Calculated properties

Within rev-vdW-DF2, the band of the wag of AsH2 bonded to Si (one mode per cell) at the reacting site after the step AsH3(g) → AsH2* + H* (at two bonded surface atoms (bare Si and bare Si)) on Si(110) slab with H atoms on the remaining surface sites (cell area 1.3 nm²) (remark: the product may have lower forms) is found to have a harm. freq. of 561 1/cm.